{"compound": "Mg2Pt9Au", "space_group": "P4/mmm, #123", "method": "r2SCAN", "average net Bader charge per Mg atom [e]": 1.67, "average net Bader charge per Pt atom [e]": -0.38, "average net Bader charge per Au atom [e]": 0.06}
{"compound": "Ni2GaP", "space_group": "P21/c, #14", "method": "r2SCAN", "average net Bader charge per Ni atom [e]": -0.05, "average net Bader charge per Ga atom [e]": 0.42, "average net Bader charge per P atom [e]": -0.32}